Computed values

| Formula | Case | Theory | Remark | Vertical photoionization energy (hole release from charge -1) [eV] |
|---|---|---|---|---|
| monoclinic HfO$_{2}$ | strontium atom occupying a hafnium lattice site, net spin 1 μB at charge -1 and 0 μB at charge -2 | HSE06 hybrid DFT | one charge is never the lowest (negative U); the host also self-traps holes; such energies were too low in their lab check | 2.76 |